1. F-terminated m-HfO₂(1̄11) (18.3 F nm⁻²), ligand transfer F* + AlCl(CH3)2 → CH3* + AlFCl(CH3), which hands CH3 to a top Hf atom (originally bonded to 5 F and 3 O; already with 1 CH3 in place of as many F), 1.31 nm^2 surface supercell: HSE06-D3(BJ)//r2SCAN+rVV10 (remark: r2SCAN+rVV10 missed its lab check on barriers; a higher saddle may lie on the way; a lower path may exist; a surface atom is also pulled from its site; the barrier may be largely the molecule's release from another site; the starting surface has a lower form; the surface is metastable, as it has a lower form) TS energy relative to separated reactants -0.26 eV
2. 2H-molybdenum(IV) telluride (P6₃/mmc), interstitial Ru: r2SCAN+rVV10 with HSE06 band edges (remark: a lower state may be missing; less sure for a partly filled d or f shell; a charge may not be stable) trap level Et − Ev (0/+) 0.56 eV, trap depth Ec − Et (0/+) 0.63 eV, trap level Et − Ev (−/0) 0.75 eV, trap depth Ec − Et (−/0) 0.44 eV, trap level Et − Ev (2−/−) 1.17 eV, trap depth Ec − Et (2−/−) 0.02 eV
3. gaseous PO2I, name: iododioxophosphorus: binary-encounter-Bethe (BEB) theory on G0W0 levels//ωB97X-D3(BJ) (remark: not checked against measurements) electron-impact ionisation rate coefficient for Maxwellian electrons at kT = 2 eV 1.8e-16 m³/s, electron-impact ionisation rate coefficient for Maxwellian electrons at kT = 3 eV 1.7e-15 m³/s, electron-impact ionisation rate coefficient for Maxwellian electrons at kT = 5 eV 1.2e-14 m³/s, electron-impact ionisation rate coefficient for Maxwellian electrons at kT = 10 eV 6.8e-14 m³/s
4. alpha-Al2O3 (R-3c), Ag on Al's site, charge -1, spin 1/2, about C1 symmetry, nucleus: O with 3 Al at 1.77 to 1.89 Å and 1 Ag at 2.10 Å, 2.1 Å from the atom with the most spin: DD-PBE0 on HSE06 geometries isotropic part of the ¹⁷O hyperfine tensor -7.96 MHz, ¹⁷O dipolar hyperfine coupling T (A∥ = a_iso + 2T) -5.08 MHz, electric quadrupole interaction constant eQV_zz/h of O-17 2.09 MHz, N↑ − N↓ in the atom's Voronoi cell 0.022 electrons
5. Sc in place of one Al atom 4.4 Å below the Al/Ir-terminated IrAl(110) surface: rev-vdW-DF2 Sc z-coordinate relative to the top atoms of the clean slab (positive towards vacuum) -4.35 Å, deviation of the scandium atom from the regular lattice position 0.04 Å, shortest Sc–Ir distance 2.63 Å, shortest Sc–Al distance 2.98 Å, q_Bader(Sc) 1.46 e, greatest distance moved by a host atom 0.12 Å
6. product complex of the gas-phase abstraction Mo((CH3)3CN)2Cl2 + CH3 → Mo((CH3)3CN)2Cl + CH3Cl, doublet state: ωB97X-D3(BJ) entropy with respect to the infinitely separated reactants (298 K, 1 bar) -118.2 J/(mol K), total Hirshfeld charge of the reactant 1 fragment -0.15 e, excess of spin-up over spin-down electrons on the first reactant's atoms 0.98
7. silanol-terminated SiO₂ (α-cristobalite, (101) face) with 4.9 single ≡Si–OH sites per nm², Mo atom (in a molecule with no bond to the surface; bonded to 12 C) of intact adsorbed Mo(C6H6)2, adsorbate coverage of 0.61 per nm²: PBEsol ΔSCF on r2SCAN+rVV10 geometries (remark: its lab check passed, but had no case like this; its calibration, in a metal, may not carry over; less sure for a transition metal in a compound) binding energy Eb of the molybdenum 3d5/2 level with respect to the vacuum level of the surface without adsorbates (calibrated to one measured line) 232.70 eV
8. bare (110)-oriented tantalum surface, surface Ta atom (bonded to H and 10 Ta, and to 2 C of the adsorbate; 0.1 Å above the adsorbate-free surface's top heavy atom) beside intact adsorbed acetylacetone (enol), adsorbate coverage of 0.81 per nm²: r2SCAN on r2SCAN+rVV10 geometries initial-state Bader charge of Ta (no core hole) 0.31 e, Bader charge of Ta with the core hole (hole charge included) -0.42 e
9. a-InGaO (In:Ga = 1:2), O atom (bonded to 2 In and 1 Ga; 3.75 Å from the defect) at an O vacancy (charge +2; the missing O was bonded to 1 In and 2 Ga; nearest metals Ga at 2.4 Å, In at 2.5 Å, Ga at 2.5 Å, In at 3.1 Å and Ga at 3.6 Å): r²SCAN (remark: not checked against measurements; a learned potential made the glass; includes a lasting rearrangement of the glass; without the cell's charged background, about 0.2 eV higher per unit of positive charge; with the core hole its sign may differ) initial-state O 1s core-level binding energy shift relative to the O average in the defect-free film 0.00 eV, O 1s BE shift (initial state only, same atom, defective minus pristine) 0.25 eV
10. gaseous Al(iPr)3, name: triisopropylaluminium: binary-encounter-Bethe (BEB) theory on G0W0 levels//ωB97X-D3(BJ) (remark: not checked against measurements) total cross section for ionization by electron impact at 70 eV 31.0 Å², total cross section for ionization by electron impact at 100 eV 29.7 Å², total cross section for ionization by electron impact at 200 eV 23.0 Å², total cross section for ionization by electron impact at 500 eV 13.2 Å², total cross section for ionization by electron impact at 1000 eV 7.94 Å²
11. amorphous InGaZnO4 (cooled at 3 K/ps), O atom (bonded to 2 Ga and 1 Zn; 3.14 Å from the defect) at an O vacancy holding one H (charge -1; as H on metal; the missing O was bonded to 1 In, 1 Ga and 1 Zn; nearest metals Zn at 1.7 Å, In at 2.0 Å, Ga at 2.6 Å, Ga at 3.4 Å and Ga at 3.6 Å): r²SCAN (remark: such values missed their lab check; a learned potential made the glass; metals trap two of the electrons, and in HSE06 such forms are almost never as stable as charge +1; the sign means little, as η is near 1) ¹⁷O QCC (C_Q) -4.36 MHz, electric field gradient asymmetry parameter 0.95
12. the aqueous cleavage of the Hf-O bond of HfF3-OSi(OH)3 (a cluster model of a silicate of Hf) by water, 3 further explicit waters, in pure water, hydrolysis: ωB97M-V/C-PCM//B3LYP-D4 (remark: this method missed its lab check; the change with temperature is unreliable; the metal has fewer neighbors than in many solids, so may react far more easily than its film; the metal may hold too few waters; ωB97M-V's barriers on metals are below measured ones; forms with a further bridge, which can be much lower, were left out) per-bond log10 TST rate (rate in s⁻¹) in water alone at T = 80 °C 4.0, per-bond log10 TST rate (rate in s⁻¹) in water alone at T = 160 °C 5.5
13. a Si dangling bond (backed by two Si and one O) near the interface of SiO2 on Si(001) (model 3), 0.7 Å into the Si from interface 2, total charge 0, reaction: Si-H + H′2 → Si-H′ + HH′: HSE06 (remark: one path at one site in one model; this method missed its lab check) forward activation energy 1.44 eV
14. elementary step CH₃N(CH)NH₂* + * → CH₃NCH* + NH₂* on W(110): rev-vdW-DF2 (remark: not checked against measurements) ΔE of reaction with adsorbates at infinite separation -2.43 eV
15. amorphous Ga-Zn oxide (Ga:Zn = 1:2), O atom (bonded to 4 Zn; 3.67 Å from the defect) at an O vacancy (charge 0; the missing O was bonded to 4 Zn; nearest metals Zn at 1.4 Å, Zn at 1.4 Å, Zn at 1.7 Å, Zn at 3.1 Å and Zn at 3.4 Å): r²SCAN (remark: such values missed their lab check; a learned potential made the glass) ¹⁷O QCC (C_Q) 2.36 MHz, electric field gradient asymmetry parameter 0.33
16. clean Ru(101̄0) surface with adsorbed CH3CO2H, molecular adsorbate, areal density 1.09 nm⁻²: vdW-DF2 (remark: the same calculation in r2SCAN+rVV10 missed its lab check) E_ads (negative for stable adsorption) -0.52 eV
17. rs-CaO (16-f.u. supercell, 4 Ca replaced with Zn), single quasirandom supercell with P1 symmetry at zero stress: r2SCAN+rVV10 (remark: not checked against measurements; functionals give different space groups) fraction of O character at the top of the valence band 0.84, fraction of Zn character at the top of the valence band 0.14, Zn-projected weight of the conduction band edge 0.38, Ca-projected weight of the conduction band edge 0.32, O-projected weight of the conduction band edge 0.30
18. F_O in amorphous Ga-Zn oxide (Ga:Zn = 2:1), O site, d(O–Ga) = 1.84, 1.88 Å and d(O–Zn) = 1.96 Å in the pristine structure, EF = E_CBM, chemical potentials from ½F₂ and ½O₂: HSE06 (relaxed in HSE06) (remark: a learned potential made the glass; not checked against measurements; one site in one model; includes a lasting rearrangement of the glass) formation energy at charge +1 -0.37 eV
19. uncovered (111) face of In₂O₃ in its bixbyite form, Cl atom (in ClF; bonded to F, and to O of the surface) of reacted ClF3 (split into ClF2 (on In and O) and F (on In)), adsorbate coverage of 0.56 per nm²: HSE06 ΔSCF on r2SCAN+rVV10 geometries (remark: its lab check passed, but had no case like this; other products may be lower; less sure, as electrons probably drifted into a level that the hole pulls down) binding energy Eb of the chlorine 2p3/2 level with respect to the vacuum level of the surface without adsorbates (calibrated to one measured line) 209.57 eV
20. β-Si₃N₄(0001) with 6.0 × 10¹⁴ NH₂/cm² and 6.0 × 10¹⁴ NH/cm², etch step (*N)2(*NH)SiCl + Cl2(g) → (*N)(*NH)SiCl2 + *NCl (Cl2 breaking the Si-N back bond (to *N)), supercell cross-section 1.50 nm²: RPBE//r2SCAN+rVV10 (remark: r2SCAN+rVV10 missed its lab check on barriers; a lower path may exist) activation energy from the adsorbed state 4.01 eV, barrier height relative to the separated reactants 3.90 eV, reverse activation barrier measured from an intermediate state 0.37 eV, overall energy barrier (largest rise from any state to a later one) 4.05 eV
21. luzonite Ga3AlAs4 (P-43m), Hf on Al's site, an ordered alloy: HSE06 d_min(Hf–As), q = +1 2.59 Å, displacement of Hf from the lattice site in charge state +1 0.02 Å, d_min(Hf–As), q = 0 2.60 Å, displacement of Hf from the lattice site in charge state 0 0.01 Å
22. a free-standing (111) film of 5 cation layers cut from polar orthorhombic (Pca21) Hf0.5Zr0.5O2, polar axis c, Hf and Zr in alternate planes, with 1 × (O added as a peroxide) on each face per 45 Å² cell: r2SCAN+rVV10 (remark: not checked against measurements; includes the effect of the field from its faces' net charge; it may have no barrier to the lower form; only metastable) ΔE above the lowest-energy configuration found for the same film 5 meV per cation
23. tungsten on the gallium site with added hydrogen near the interface of a-SiO₂ on a-InGaZnO₄, 0.3 Å into the a-InGaZnO₄ from interface 1: r²SCAN (remark: one site in one model; the glass itself may hold the carrier; the passivant doesn't stay bonded at the defect; an unsure charge correction; its depth differs with its charge; not checked against measurements) Et − Ev (+4/+3), a-InGaZnO₄ 0.97 eV
24. Ge on Si's site near the interface of pseudomorphic Si0.75Ge0.25 on Si(001), 2.0 Å into the Si from interface 1, at a site bonded to 4 Si, Fermi level at the VBM of Si0.75Ge0.25, against Ge and Si: r²SCAN (remark: one site in one model; not checked against measurements) formation energy of the defect with charge q = 0 0.03 eV
25. a-GaZnO (Ga:Zn = 1:1), O atom (bonded to 1 Ga and 2 Zn at 1.79 to 2.01 Å), melt-quench model no. 6, without defects: HSE06 on r2SCAN geometries (remark: such values missed their lab check; a learned potential made the glass; the sign means little, as η is near 1) ¹⁷O QCC (C_Q) 4.80 MHz
26. tetragonal (P42/nmc) HfO₂ with S on 3.12% of the anion sites, fully relaxed Hf₃₂O₆₂S₂ supercell: HSE06 (remark: not checked against measurements; the tetragonal cell is distorted, and is tetragonal only on average) calculated bandgap (counting any defect levels) 4.94 eV
27. gaseous Pt(CO)2(NCMe), name: (acetonitrile)dicarbonylplatinum: B2GP-PLYP-D3(BJ)//ωB97X-D3(BJ) (remark: not checked against measurements; the ion may have a lower form) adiabatic electron affinity EA_ad (anion fragments into a weakly bound complex) 0.91 eV
28. TiN(100) (clean surface), surface Ti atom (bonded to 5 N, and to Si of the adsorbate; 0.1 Å below the adsorbate-free surface's top heavy atom) beside reacted SiBr4 (split into Br3Si (on Ti) and Br (on Ti)), adsorbate coverage of 0.86 per nm²: RPBE ΔSCF on r2SCAN+rVV10 geometries (remark: its lab check passed, but had no case like this; other products may be lower) Ti 2p3/2 CLS relative to the substrate component 0.02 eV
29. intermediate species in the vapor-phase ligand exchange of HfF₄ with In(CH₃)₃ producing Hf(CH₃)F₃ and In(CH₃)₂F, total spin 0, having both the existing and the new bonds: ωB97X-D3(BJ) entropy with respect to the infinitely separated reactants (298 K, 1 bar) -162.9 J/(mol K), total Hirshfeld charge of the reactant 1 fragment -0.18 e
30. rhombohedral LaAlO3 (R-3c), vanadium (V, which isn't a vacancy) on Al's site: HSE06 d_min(V–O), q = -1 2.03 Å, displacement of V from the lattice site in charge state -1 0.00 Å
31. the gas-phase dissociative ionization e⁻ + MgCl(NEt2) → MgCl + NEt2⁺ (rearranged) + 2 e⁻: CCSD(T)//ωB97X-D3(BJ) (remark: not checked against measurements) 0 K thermochemical limit for the reaction 8.24 eV
32. elemental silicon, Te–Se defect pair (Te(Si)–Se(Si)), charge +1, spin 1/2, about C3v symmetry, nucleus: Si with 3 Si at 2.33 to 2.35 Å and 1 Te at 2.57 Å, 4.83 Å from the atom with the most spin, mean of 3 alike: HSE06 (remark: probably depends on the cell's size; sensitive to the k-mesh) N↑ − N↓ in the atom's Voronoi cell 0.014 electrons, p-orbital spin population in the atom's PAW sphere 0.003 electrons